First-principles data

second intermediate (Int2) for HF$_2$⁻ attack on Sn(OH)$_3$-OSn(OH)$_3$ (a cluster representing SnO$_2$) leading to Sn–O bond rupture in water, 3 further explicit waters, etchant at 1 mol/L, a path on which the metal first binds the new group; at this point: with the bond whole and a new group other than water on the metal by ωB97M-V/SMD//B3LYP-D4 → Wiberg index of the scissile Sn–O bond to the leaving group 0.44, central Sn atomic charge (IAO) 2.02 e, net atomic charge of the leaving O from IAO population analysis -0.87 e
first transition state in the aqueous cleavage of the Sn-O bond of Sn(OH)3-OSi(OH)3 (a cluster model of a silicate of Sn) by HF, 3 further explicit waters, etchant at 1 mol/L, a path on which the metal first binds the new group; at this point: Sn-F forms and 2 H transfers by ωB97M-V/SMD//B3LYP-D4 → Wiberg index of the scissile Sn–O bond to the leaving group 0.52, central Sn atomic charge (IAO) 1.98 e, net atomic charge of the leaving O from IAO population analysis -1.02 e, WBI of the forming Sn–F bond 0.08